Computed values

We ran r²SCAN+rVV10 on rhombohedral GeBiGaTe₄ (space group R3m) and found that its N(E) within ~0.2 eV of E_F is 0.226 states/eV per atom.
When orthorhombic SrBiAs(001) (space group Cmcm) (d_slab = 4.3 Å) is calculated with optB88-vdW (remark: doubtful), the N(E) within ~0.2 eV of E_F is 0.966 states/eV per atom.
We ran HSE06 on tetragonal LaY₄Au₅(110) (space group P4/mmm) (d_slab = 10.0 Å) (remark: doubtful) and found that its N(E) within ~0.2 eV of E_F is 0.740 states/eV per atom.
When orthorhombic Au₈Ag₃Al₂(010) (space group Cmmm) (d_slab = 7.5 Å) is calculated with r2SCAN, the N(E) within ~0.2 eV of E_F is 0.227 states/eV per atom.
We ran HSE06 on the (100) surface of HfTi2N2 (space group Immm) (6.2 Å film) and found that its N(E) within ~0.2 eV of E_F is 0.392 states/eV per atom.
We ran N12 on trigonal MgAu₂AgAl₂(101̄0) (space group P3̄m1) (d_slab = 7.8 Å) and found that its N(E) within ~0.2 eV of E_F is 0.257 states/eV per atom.
When monoclinic Zr₂Pt₂Ga (space group C2/c) is calculated with r²SCAN+SOC, the N(E) within ~0.2 eV of E_F is 0.731 states/eV per atom.
We ran r²SCAN+SOC on tetragonal Mg₄ZrAg₅(110) (space group P4/mmm) (d_slab = 4.5 Å) and found that its N(E) within ~0.2 eV of E_F is 0.690 states/eV per atom.
When tetragonal MgW₄Ir₅(110) (space group P4/mmm) (d_slab = 7.9 Å) is calculated with r²SCAN+D3(BJ), the N(E) within ~0.2 eV of E_F is 0.830 states/eV per atom.
When tetragonal Ti₃Ir₂Pd(101) (space group P4/mmm) (d_slab = 11.1 Å) is calculated with LDA, the N(E) within ~0.2 eV of E_F is 0.975 states/eV per atom.
We ran HSE06 on the (11-20) surface of Hf4AlC2Se (space group P-6m2) (6.6 Å film) and found that its N(E) within ~0.2 eV of E_F is 0.391 states/eV per atom.
We ran PBEsol on tetragonal Ti₂TaNi(110) (space group P4/mmm) (d_slab = 8.4 Å) and found that its N(E) within ~0.2 eV of E_F is 1.273 states/eV per atom.
When a (110)-oriented film of Nb₈Pt (about 14 Å thick, with titanium in place of the outermost niobium) is calculated with HSE06, the N(E) within ~0.2 eV of E_F is 1.019 states/eV per atom.
We ran r2SCAN on monoclinic Ba₂Ca₃Ag₂ (space group C2/m) and found that its N(E) within ~0.2 eV of E_F is 0.856 states/eV per atom.
We ran r²SCAN+SOC on tetragonal CaY₂Au₃(110) (space group P4/mmm) (d_slab = 10.1 Å) and found that its N(E) within ~0.2 eV of E_F is 0.668 states/eV per atom.
When tetragonal Hf₅Zn(110) (space group P4/mmm) (d_slab = 8.9 Å) is calculated with r²SCAN+D3(BJ), the N(E) within ~0.2 eV of E_F is 1.246 states/eV per atom.
We ran HSE03 on rhombohedral Sc₂Zr₃Zn₂(112̄0) (space group R3m) (d_slab = 4.8 Å) (remark: doubtful: the average over energy may be far from the value at the Fermi level itself, and can even change the other way) and found that its N(E) within ~0.2 eV of E_F is 1.058 states/eV per atom.
We ran r²SCAN+SOC on tetragonal Ag₂ZnIn(100) (space group I4/mmm) (d_slab = 4.1 Å) (remark: doubtful) and found that its N(E) within ~0.2 eV of E_F is 0.436 states/eV per atom.
When hexagonal MgNi₂In (space group P6₃/mmc) is calculated with r²SCAN+rVV10, the N(E) within ~0.2 eV of E_F is 0.589 states/eV per atom.
We ran r2SCAN on rhombohedral BaSrRhGe (space group R3m) and found that its N(E) within ~0.2 eV of E_F is 1.000 states/eV per atom.
We ran PBEsol+SOC on rock-salt thorium monocarbide(001) (d_slab = 13.2 Å) and found that its N(E) within ~0.2 eV of E_F is 0.494 states/eV per atom.
When the (11-20) surface of Zr2AlN (space group R-3m) (9.6 Å film) is calculated with optB88-vdW, the N(E) within ~0.2 eV of E_F is 0.478 states/eV per atom.
When tetragonal Nb₃Si₂(101) (space group P4/mbm) (d_slab = 9.3 Å) is calculated with HSE06, the N(E) within ~0.2 eV of E_F is 0.432 states/eV per atom.
When tetragonal Y₂RuNi (space group P4/mmm) is calculated with HSE06 (remark: doubtful), the N(E) within ~0.2 eV of E_F is 0.344 states/eV per atom and the Fermi velocity averaged over the Fermi surface is 4.584 10⁵ m/s.